bare wurtzite ZnO(10-10), etch step NF3(g) → F (on 1 Zn) + F (on 2 Zn) + NF (on 1 O), with the surface's Zn-O formed, and Zn-O parted (NF3 breaking its N-F bond), 1.34 nm² cell by r2SCAN+rVV10 → theoretical gap between the highest occupied and lowest unoccupied levels of the thin slab before reaction, including surface states 1.23 eV, theoretical thin-slab bandgap (transition state, surface states included) 1.24 eV, theoretical E$_{g}$ of the thin slab with adsorbed products, surface states included 1.27 eV
α-quartz SiO2 (space group P3221), S on O's site next to interstitial H, charge 0, spin 1/2, about C1 symmetry by DD-PBE0 on HSE06 geometries (remark: this charge is never the stable one) → combined contribution of all hydrogen atoms to the net spin magnetisation 0.74 electrons, combined contribution of all oxygen atoms to the net spin magnetisation 0.10 electrons, combined contribution of all sulfur atoms to the net spin magnetisation 0.15 electrons, combined contribution of all silicon atoms to the net spin magnetisation 0.01 electrons
splitting of Ir(CH$_{2}$CHCH$_{2}$)$_{3}$* into Ir(CH$_{2}$CHCH$_{2}$)$_{2}$* and CH$_{2}$CHCH$_{2}$* on the (111) face of iridium with preadsorbed oxygen at 7.4 × 10¹⁴ cm⁻², surface cell area 1.61 nm² by harmonic transition-state theory on rev-vdW-DF2 (remark: this method missed its lab check on clean surfaces' barriers; any barrier to entering the layer is left out; may be too fast, as any rise to the separated fragments isn't counted) → base-10 logarithm of the reaction probability per incident gas molecule at 300 °C, if not blocked by the layer 0.0
monoclinic HfO$_{2}$ with a fluorinated (001) face carrying bridging fluorine at an areal density of 7.6 nm⁻², surface Hf atom (bonded to 4 O and 2 F, and to N of the adsorbate; 1.0 Å below the adsorbate-free surface's top heavy atom) beside intact adsorbed HNMe2, coverage 0.95 × 10¹⁴ cm⁻² by r2SCAN ΔSCF on r2SCAN+rVV10 geometries (remark: its lab check passed, but had no case like this; one of several forms of this termination; the surface is metastable, as it has a lower form; its calibration, in a metal, may not carry over; less sure for a transition metal in a compound) → Hf 4f7/2 BE (vs. E$_{vac}$ of the adsorbate-free surface, one-point calibration to experiment) 22.54 eV